r²SCAN predicts that Sb2OS2 (space group P4/nmm) has an electron effective mass of 0.25 m_e.
r²SCAN predicts that Ge₄Te₃I₂ (space group Cm, #8) has an electron effective mass of 0.53 m_e.
r2SCAN+rVV10 predicts that CsAgTe (space group P6₃/mmc, #194) has an electron effective mass of 0.13 m_e.
r2SCAN+rVV10 gives ZrSnO₄ (space group P2/c, #13) an electron effective mass of 0.89 m_e.
r²SCAN predicts that Pb₂ZrTiO₆ (space group I4mm, #107) has an electron effective mass of 1.05 m_e.
r²SCAN predicts that IrSbSe (space group Pca2₁, #29) has an electron effective mass of 0.71 m_e.
r²SCAN predicts that BaSr4CaO6 (space group C2/m) has an electron effective mass of 0.54 m_e.
r²SCAN predicts that GaOI (space group Pca2₁, #29) has an electron effective mass of 0.31 m_e.
r²SCAN gives Sr₃SnSe₂S₂ (space group Fmm2, #42) an electron effective mass of 0.27 m_e.
r²SCAN gives KLuS₂ (space group R3̄m, #166) an electron effective mass of 0.54 m_e.
r²SCAN gives ScOI (space group Pmmn, #59) an electron effective mass of 1.46 m_e.
r2SCAN+D3 predicts that rhombohedral SbI₃ (space group R3̄, #148) has an electron effective mass of 1.10 m_e.
r²SCAN gives Ra₂CdWO₆ (space group Fm3̄m, #225) an electron effective mass of 1.79 m_e.
r2SCAN+rVV10 gives TlYSe2 (space group R-3m) an electron effective mass of 0.79 m_e.
r²SCAN gives GaSn₂TaO₆ (space group R3, #146) an electron effective mass of 1.33 m_e.
r2SCAN+rVV10 gives BS (space group C2/m) an electron effective mass of 0.55 m_e.